First-principles data

LaPdSb (F-43m); DFT-PBEsol; E$_{f}$ -1.12 eV/atom
Li$_{2}$TiF$_{6}$ (No. 225); PET-MAD-S 1.6 (machine-learned potential); E$_{f}$ -3.23 eV/atom
AgSO$_{4}$ (No. 82); MACE-MPA-0 (machine-learned potential) (remark: doubtful: it relaxed to a cell whose proportions differ from the given one's by over 8%); E$_{f}$ -1.08 eV/atom
MgScPt$_{2}$Ga$_{2}$ (No. 164); DFT-r2SCAN; E$_{f}$ -0.94 eV/atom